{"compound": "hcp cobalt", "space_group": "P63/mmc", "method": "CHGNet 0.3.0 (machine-learned potential)", "lowest zone-centre optic mode frequency (negative when imaginary) [cm^-1]": 101.0}
{"compound": "Fe2CuNi", "space_group": "R-3m", "method": "SevenNet-0 (machine-learned potential)", "lowest zone-centre optic mode frequency (negative when imaginary) [cm^-1]": 65.48}